compound	space group	method	remark	relative total energy (I4/mmm phase taken as zero) [meV per atom]
SrNi2Ga2	P4/nmm	optB88-vdW	doubtful: it includes the strain energy of another functional's geometry	-4.37